ZnO (P63mc) at a doping level of 1.2×10²¹ cm⁻³ (2.78% substitution of Zn by Sb) (periodic array of neutral dopants, at the undoped r2SCAN lattice, site symmetry 3m, no spin-orbit coupling) was studied in TASK on r²SCAN geometries (remark: not checked against measurements; another form is close in energy, and other methods may prefer it), where its shift on doping of the lowest level into which the valence band edge splits equals -0.474 eV, its spectral weight of the lowest level into which the valence band edge splits equals 7 %, its shift on doping of the second-lowest level into which the valence band edge splits equals 0.052 eV and its spectral weight of the second-lowest level into which the valence band edge splits equals 80 %.

ZnO (P63mc) at a doping level of 2.6×10²¹ cm⁻³ (6.25% substitution of Zn by Ti) (periodic array of neutral dopants, at the undoped r2SCAN lattice, no spin-orbit coupling) was studied in r2SCAN (remark: not checked against measurements), where its shift on doping of the lowest level into which the valence band edge splits (majority spin) equals -0.611 eV, its spectral weight of the lowest level into which the valence band edge splits (majority spin) equals 9 %, its shift on doping of the second-lowest level into which the valence band edge splits (majority spin) equals -0.019 eV and its spectral weight of the second-lowest level into which the valence band edge splits (majority spin) equals 72 %.

the Ia-3 phase of In$_{2}$O$_{3}$ in which tin substitutes for 6.25% of the indium atoms (1.9×10²¹ dopants per cm³) (periodic array of neutral dopants, site beside 6 O, at the undoped r2SCAN lattice, site symmetry -3, no spin-orbit coupling) was studied in HSE06 on r²SCAN geometries (remark: not checked against measurements; another form is close in energy, and other methods may prefer it), where its shift on doping of the lowest level into which the valence band edge splits equals -0.123 eV, its spectral weight of the lowest level into which the valence band edge splits equals 15 %, its shift on doping of the second-lowest level into which the valence band edge splits equals -0.073 eV and its spectral weight of the second-lowest level into which the valence band edge splits equals 80 %.

Within HSE06 on r²SCAN geometries, Bi-substituted InP (F-43m, 3.12% Bi occupancy on the P site, 6.1×10²⁰ cm⁻³) (periodic array of neutral dopants, at the undoped r2SCAN+rVV10 lattice, no spin-orbit coupling) (remark: not checked against measurements) is found to have a shift on doping of the lowest level into which the valence band edge splits of -0.590 eV, a spectral weight of the lowest level into which the valence band edge splits of 11 %, a shift on doping of the second-lowest level into which the valence band edge splits of 0.125 eV and a spectral weight of the second-lowest level into which the valence band edge splits of 88 %.

Within TASK on r²SCAN geometries, Si (Fd-3m) with Ga on 1.85% of the Si sites (9.2×10²⁰ cm⁻³) (periodic array of neutral dopants, at the undoped r2SCAN lattice, no spin-orbit coupling) (remark: not checked against measurements) is found to have a shift on doping of the lowest level into which the valence band edge splits of -0.705 eV, a spectral weight of the lowest level into which the valence band edge splits of 8 %, a shift on doping of the second-lowest level into which the valence band edge splits of 0.183 eV and a spectral weight of the second-lowest level into which the valence band edge splits of 91 %.

Within r2SCAN, 3C-SiC (F-43m) with N on 6.25% of the Si sites (3.0×10²¹ cm⁻³) (periodic array of neutral dopants, at the undoped r2SCAN lattice, site symmetry 3m, no spin-orbit coupling) (remark: not checked against measurements; the valence band edge is ill-defined) is found to have a shift on doping of the lowest level into which the valence band edge splits (minority spin) of -0.959 eV, a spectral weight of the lowest level into which the valence band edge splits (minority spin) of 8 %, a shift on doping of the second-lowest level into which the valence band edge splits (minority spin) of -0.022 eV, a spectral weight of the second-lowest level into which the valence band edge splits (minority spin) of 61 %, a shift on doping of the third-lowest level into which the valence band edge splits (minority spin) of 0.753 eV and a spectral weight of the third-lowest level into which the valence band edge splits (minority spin) of 22 %.

Within HSE06 on r²SCAN geometries, crystalline InGaZnO$_{4}$ (R3m) at a substitutional La doping level of 3.1×10²¹/cm³ (Zn-site fraction 25%) (crystal with Ga and Zn in separate layers, periodic array of neutral dopants, at the undoped r2SCAN lattice, no spin-orbit coupling) (remark: not checked against measurements; the valence band edge is ill-defined) is found to have a shift on doping of the lowest level into which the valence band edge splits of -1.142 eV, a spectral weight of the lowest level into which the valence band edge splits of 10 %, a shift on doping of the second-lowest level into which the valence band edge splits of -0.904 eV, a spectral weight of the second-lowest level into which the valence band edge splits of 24 %, a shift on doping of the third-lowest level into which the valence band edge splits of -0.801 eV and a spectral weight of the third-lowest level into which the valence band edge splits of 7 %.

Within HSE06 on r²SCAN+rVV10 geometries, 2H-MoSe$_{2}$ (P63/mmc) with 12.5% of the Mo atoms replaced by Ta (2.0×10²¹ cm⁻³) (bulk layered crystal, periodic array of neutral dopants, at the undoped r2SCAN+rVV10 lattice, no spin-orbit coupling) (remark: not checked against measurements) is found to have a shift on doping of the lowest level into which the valence band edge splits (minority spin) of -0.744 eV, a spectral weight of the lowest level into which the valence band edge splits (minority spin) of 9 %, a shift on doping of the second-lowest level into which the valence band edge splits (minority spin) of 0.322 eV and a spectral weight of the second-lowest level into which the valence band edge splits (minority spin) of 88 %.

SiGe (F-43m) with N on 3.7% of the Ge sites (8.7×10²⁰ cm⁻³) (ordered alloy, periodic array of neutral dopants, at the undoped r2SCAN lattice, site symmetry 3m, no spin-orbit coupling) was studied in LAK on r²SCAN geometries (remark: not checked against measurements; another form is close in energy, and other methods may prefer it), where its shift on doping of the lowest level into which the valence band edge splits (majority spin) equals -0.071 eV, its spectral weight of the lowest level into which the valence band edge splits (majority spin) equals 60 %, its shift on doping of the second-lowest level into which the valence band edge splits (majority spin) equals 0.019 eV and its spectral weight of the second-lowest level into which the valence band edge splits (majority spin) equals 28 %.

Within TASK on r²SCAN geometries, 3C-SiC (F-43m) with Ga on 6.25% of the C sites (3.0×10²¹ cm⁻³) (periodic array of neutral dopants, at the undoped r2SCAN lattice, no spin-orbit coupling) (remark: not checked against measurements; its carriers are neither clearly free nor bound; the valence band edge is ill-defined) is found to have a shift on doping of the lowest level into which the valence band edge splits (majority spin) of -0.566 eV, a spectral weight of the lowest level into which the valence band edge splits (majority spin) of 59 %, a shift on doping of the second-lowest level into which the valence band edge splits (majority spin) of 1.461 eV and a spectral weight of the second-lowest level into which the valence band edge splits (majority spin) of 35 %.

ZnO (P63mc) at a doping level of 2.6×10²¹ cm⁻³ (6.25% substitution of Zn by Zr) (periodic array of neutral dopants, at the undoped r2SCAN lattice, no spin-orbit coupling) was studied in TASK on r²SCAN geometries (remark: not checked against measurements), where its shift on doping of the lowest level into which the valence band edge splits equals -0.631 eV, its spectral weight of the lowest level into which the valence band edge splits equals 9 %, its shift on doping of the second-lowest level into which the valence band edge splits equals 0.061 eV and its spectral weight of the second-lowest level into which the valence band edge splits equals 66 %.

Si-substituted InP (F-43m, 3.7% Si occupancy on the P site, 7.3×10²⁰ cm⁻³) (periodic array of neutral dopants, at the undoped r2SCAN+rVV10 lattice, no spin-orbit coupling) was studied in TASK on r²SCAN geometries (remark: not checked against measurements), where its shift on doping of the lowest level into which the valence band edge splits equals -0.403 eV, its spectral weight of the lowest level into which the valence band edge splits equals 18 %, its shift on doping of the second-lowest level into which the valence band edge splits equals 0.213 eV and its spectral weight of the second-lowest level into which the valence band edge splits equals 80 %.

Within LAK on r²SCAN geometries, Sb-doped 3C-SiC (F-43m) with 3.7% of the C sites substituted (1.8×10²¹ cm⁻³) (periodic array of neutral dopants, at the undoped r2SCAN lattice, no spin-orbit coupling) (remark: not checked against measurements; the valence band edge is ill-defined) is found to have a shift on doping of the lowest level into which the valence band edge splits of -0.331 eV, a spectral weight of the lowest level into which the valence band edge splits of 60 %, a shift on doping of the second-lowest level into which the valence band edge splits of 0.776 eV and a spectral weight of the second-lowest level into which the valence band edge splits of 35 %.

Within TASK on r²SCAN geometries, ZnO (P63mc) at a doping level of 2.6×10²¹ cm⁻³ (6.25% substitution of Zn by Sb) (periodic array of neutral dopants, at the undoped r2SCAN lattice, site symmetry 1, no spin-orbit coupling) (remark: not checked against measurements; another form is close in energy, and other methods may prefer it; its carriers are neither clearly free nor bound) is found to have a shift on doping of the lowest level into which the valence band edge splits of -0.034 eV, a spectral weight of the lowest level into which the valence band edge splits of 35 %, a shift on doping of the second-lowest level into which the valence band edge splits of 0.010 eV and a spectral weight of the second-lowest level into which the valence band edge splits of 37 %.

InGaZnO4 (R3m) with Se on 2.78% of the O sites (1.4×10²¹ cm⁻³) (crystal with Ga and Zn in separate layers, periodic array of neutral dopants, site beside 1 Ga and 3 Zn, at the undoped r2SCAN lattice, site symmetry m, no spin-orbit coupling) was studied in LAK on r²SCAN geometries (remark: not checked against measurements; another form is close in energy, and other methods may prefer it; the valence band edge is ill-defined), where its shift on doping of the lowest level into which the valence band edge splits equals -0.272 eV, its spectral weight of the lowest level into which the valence band edge splits equals 47 %, its shift on doping of the second-lowest level into which the valence band edge splits equals 0.473 eV and its spectral weight of the second-lowest level into which the valence band edge splits equals 37 %.

Within TASK on r²SCAN geometries, As-doped 3C-SiC (F-43m) with 6.25% of the C sites substituted (3.0×10²¹ cm⁻³) (periodic array of neutral dopants, at the undoped r2SCAN lattice, no spin-orbit coupling) (remark: not checked against measurements) is found to have a shift on doping of the lowest level into which the valence band edge splits of -0.990 eV, a spectral weight of the lowest level into which the valence band edge splits of 13 %, a shift on doping of the second-lowest level into which the valence band edge splits of 0.153 eV and a spectral weight of the second-lowest level into which the valence band edge splits of 84 %.

Within r2SCAN, GaN (P63mc) with Si on 2.08% of the N sites (9.2×10²⁰ cm⁻³) (periodic array of neutral dopants, at the undoped r2SCAN lattice, no spin-orbit coupling) (remark: not checked against measurements; the valence band edge is ill-defined) is found to have a shift on doping of the lowest level into which the valence band edge splits (majority spin) of -0.150 eV, a spectral weight of the lowest level into which the valence band edge splits (majority spin) of 68 %, a shift on doping of the second-lowest level into which the valence band edge splits (majority spin) of 0.645 eV and a spectral weight of the second-lowest level into which the valence band edge splits (majority spin) of 26 %.

Within LAK on r²SCAN geometries, zinc-blende SiC (3C, F-43m) containing 4.5×10²⁰ In atoms/cm³ in place of 0.926% of the Si atoms (periodic array of neutral dopants, at the undoped r2SCAN lattice, no spin-orbit coupling) (remark: not checked against measurements; its carriers are neither clearly free nor bound; the valence band edge is ill-defined) is found to have a shift on doping of the lowest level into which the valence band edge splits (minority spin) of -0.121 eV, a spectral weight of the lowest level into which the valence band edge splits (minority spin) of 49 %, a shift on doping of the second-lowest level into which the valence band edge splits (minority spin) of 0.167 eV and a spectral weight of the second-lowest level into which the valence band edge splits (minority spin) of 48 %.

Within LAK on r²SCAN geometries, germanium (space group Fd-3m) substitutionally doped with thallium to 3.4×10²⁰ atoms/cm³ (0.781 atomic percent) (periodic array of neutral dopants, at the undoped r2SCAN lattice, no spin-orbit coupling, conduction band edge taken at L) (remark: not checked against measurements) is found to have a shift on doping of the lowest level into which the valence band edge splits of -0.486 eV, a spectral weight of the lowest level into which the valence band edge splits of 11 %, a shift on doping of the second-lowest level into which the valence band edge splits of 0.120 eV and a spectral weight of the second-lowest level into which the valence band edge splits of 87 %.

the P6₃mc phase of GaN with 2.08% of its nitrogen atoms replaced by tellurium (9.2×10²⁰ cm⁻³) (periodic array of neutral dopants, at the undoped r2SCAN lattice, no spin-orbit coupling) was studied in r2SCAN (remark: not checked against measurements), where its shift on doping of the lowest level into which the valence band edge splits equals -0.354 eV, its spectral weight of the lowest level into which the valence band edge splits equals 13 %, its shift on doping of the second-lowest level into which the valence band edge splits equals 0.087 eV and its spectral weight of the second-lowest level into which the valence band edge splits equals 81 %.

Within r2SCAN, β-Ga$_{2}$O$_{3}$:Se (C2/m) with [Se] = 1.6×10²¹ cm⁻³ (2.78% of the O sites) (periodic array of neutral dopants, site beside 3 Ga (1 of them tetrahedral), at the undoped r2SCAN lattice, no spin-orbit coupling) (remark: not checked against measurements) is found to have a shift on doping of the lowest level into which the valence band edge splits of -0.132 eV, a spectral weight of the lowest level into which the valence band edge splits of 59 %, a shift on doping of the second-lowest level into which the valence band edge splits of -0.074 eV, a spectral weight of the second-lowest level into which the valence band edge splits of 11 %, a shift on doping of the third-lowest level into which the valence band edge splits of 0.777 eV and a spectral weight of the third-lowest level into which the valence band edge splits of 15 %.

Within r2SCAN, InP (F-43m) with C on 3.7% of the In sites (7.3×10²⁰ cm⁻³) (periodic array of neutral dopants, at the undoped r2SCAN+rVV10 lattice, site symmetry 3m, no spin-orbit coupling) (remark: not checked against measurements; another form is close in energy, and other methods may prefer it) is found to have a shift on doping of the lowest level into which the valence band edge splits (majority spin) of -0.266 eV, a spectral weight of the lowest level into which the valence band edge splits (majority spin) of 9 %, a shift on doping of the second-lowest level into which the valence band edge splits (majority spin) of -0.024 eV, a spectral weight of the second-lowest level into which the valence band edge splits (majority spin) of 60 %, a shift on doping of the third-lowest level into which the valence band edge splits (majority spin) of 0.394 eV and a spectral weight of the third-lowest level into which the valence band edge splits (majority spin) of 17 %.

Within r2SCAN, hexagonal SiC (4H, P6₃mc) with 3.0×10²¹ In atoms/cm³ occupying 6.25% of the Si positions (periodic array of neutral dopants, site beside 4 C (hexagonal), at the undoped r2SCAN lattice, site symmetry 3m, no spin-orbit coupling) (remark: not checked against measurements; another form is close in energy, and other methods may prefer it; its carriers are neither clearly free nor bound; the valence band edge is ill-defined) is found to have a shift on doping of the lowest level into which the valence band edge splits (majority spin) of -0.306 eV, a spectral weight of the lowest level into which the valence band edge splits (majority spin) of 49 %, a shift on doping of the second-lowest level into which the valence band edge splits (majority spin) of 0.398 eV and a spectral weight of the second-lowest level into which the valence band edge splits (majority spin) of 43 %.

nitrogen-doped 2H-WSe$_{2}$ (P63/mmc) at a doping level of 5.0×10²⁰ atoms/cm³ (1.56% Se-site substitution) (bulk layered crystal, periodic array of neutral dopants, at the undoped r2SCAN+rVV10 lattice, no spin-orbit coupling) was studied in r²SCAN on r²SCAN+rVV10 geometries (remark: not checked against measurements; its carriers are neither clearly free nor bound; the valence band edge is ill-defined), where its shift on doping of the lowest level into which the valence band edge splits (minority spin) equals -0.451 eV, its spectral weight of the lowest level into which the valence band edge splits (minority spin) equals 25 %, its shift on doping of the second-lowest level into which the valence band edge splits (minority spin) equals 0.223 eV and its spectral weight of the second-lowest level into which the valence band edge splits (minority spin) equals 72 %.

4H-SiC (P63mc) with Al on 2.78% of the Si sites (1.3×10²¹ cm⁻³) (periodic array of neutral dopants, site beside 4 C (hexagonal), at the undoped r2SCAN lattice, site symmetry 3m, no spin-orbit coupling) was studied in LAK on r²SCAN geometries (remark: not checked against measurements; another form is close in energy, and other methods may prefer it), where its shift on doping of the lowest level into which the valence band edge splits equals -0.412 eV, its spectral weight of the lowest level into which the valence band edge splits equals 10 %, its shift on doping of the second-lowest level into which the valence band edge splits equals 0.110 eV and its spectral weight of the second-lowest level into which the valence band edge splits equals 89 %.

hexagonal SiC (4H, P6₃mc) with 1.0×10²¹ Ga atoms/cm³ occupying 2.08% of the C positions (periodic array of neutral dopants, site beside 4 Si (hexagonal), at the undoped r2SCAN lattice, site symmetry 3m, no spin-orbit coupling) was studied in TASK on r²SCAN geometries (remark: not checked against measurements; another form is close in energy, and other methods may prefer it; the valence band edge is ill-defined), where its shift on doping of the lowest level into which the valence band edge splits (majority spin) equals -0.223 eV, its spectral weight of the lowest level into which the valence band edge splits (majority spin) equals 67 %, its shift on doping of the second-lowest level into which the valence band edge splits (majority spin) equals 0.850 eV and its spectral weight of the second-lowest level into which the valence band edge splits (majority spin) equals 27 %.

Within TASK on r²SCAN geometries, In2O3 (Ia-3) with Si on 6.25% of the In sites (1.9×10²¹ cm⁻³) (periodic array of neutral dopants, site beside 6 O, at the undoped r2SCAN lattice, site symmetry -3, no spin-orbit coupling) (remark: not checked against measurements; another form is close in energy, and other methods may prefer it) is found to have a shift on doping of the lowest level into which the valence band edge splits of -0.288 eV, a spectral weight of the lowest level into which the valence band edge splits of 12 %, a shift on doping of the second-lowest level into which the valence band edge splits of -0.095 eV, a spectral weight of the second-lowest level into which the valence band edge splits of 13 %, a shift on doping of the third-lowest level into which the valence band edge splits of 0.062 eV and a spectral weight of the third-lowest level into which the valence band edge splits of 33 %.

In-substituted Si$_{3}$Ge (P-4m2, 2.08% of Ge atoms replaced, dopant density 2.5×10²⁰ cm⁻³) (ordered alloy, periodic array of neutral dopants, at the undoped r2SCAN lattice, no spin-orbit coupling) was studied in TASK on r²SCAN geometries (remark: not checked against measurements), where its shift on doping of the lowest level into which the valence band edge splits equals -0.250 eV, its spectral weight of the lowest level into which the valence band edge splits equals 16 %, its shift on doping of the second-lowest level into which the valence band edge splits equals 0.106 eV and its spectral weight of the second-lowest level into which the valence band edge splits equals 82 %.

ZnO (P63mc) at a doping level of 2.6×10²¹ cm⁻³ (6.25% substitution of Zn by Y) (periodic array of neutral dopants, at the undoped r2SCAN lattice, no spin-orbit coupling) was studied in LAK on r²SCAN geometries (remark: not checked against measurements), where its shift on doping of the lowest level into which the valence band edge splits equals -0.586 eV, its spectral weight of the lowest level into which the valence band edge splits equals 9 %, its shift on doping of the second-lowest level into which the valence band edge splits equals 0.005 eV and its spectral weight of the second-lowest level into which the valence band edge splits equals 76 %.

the P6₃mc phase of GaN with 1.39% of its gallium atoms replaced by cadmium (6.1×10²⁰ cm⁻³) (periodic array of neutral dopants, at the undoped r2SCAN lattice, no spin-orbit coupling) was studied in r2SCAN (remark: not checked against measurements; its carriers are neither clearly free nor bound; the valence band edge is ill-defined), where its shift on doping of the lowest level into which the valence band edge splits (minority spin) equals -0.137 eV, its spectral weight of the lowest level into which the valence band edge splits (minority spin) equals 33 %, its shift on doping of the second-lowest level into which the valence band edge splits (minority spin) equals 0.141 eV and its spectral weight of the second-lowest level into which the valence band edge splits (minority spin) equals 63 %.

Ge-substituted InAs (F-43m, 3.7% Ge occupancy on the As site, 6.6×10²⁰ cm⁻³) (periodic array of neutral dopants, at the undoped r2SCAN+rVV10 lattice, no spin-orbit coupling) was studied in HSE06 on r²SCAN geometries (remark: not checked against measurements), where its shift on doping of the lowest level into which the valence band edge splits equals -0.449 eV, its spectral weight of the lowest level into which the valence band edge splits equals 12 %, its shift on doping of the second-lowest level into which the valence band edge splits equals 0.179 eV and its spectral weight of the second-lowest level into which the valence band edge splits equals 87 %.

Within TASK on r²SCAN geometries, hexagonal SiC (4H, P6₃mc) with 3.0×10²¹ Ge atoms/cm³ occupying 6.25% of the C positions (periodic array of neutral dopants, site beside 4 Si (hexagonal), at the undoped r2SCAN lattice, site symmetry 3m, no spin-orbit coupling) (remark: not checked against measurements; another form is close in energy, and other methods may prefer it; the valence band edge is ill-defined) is found to have a shift on doping of the lowest level into which the valence band edge splits of -0.331 eV, a spectral weight of the lowest level into which the valence band edge splits of 63 %, a shift on doping of the second-lowest level into which the valence band edge splits of 1.598 eV and a spectral weight of the second-lowest level into which the valence band edge splits of 30 %.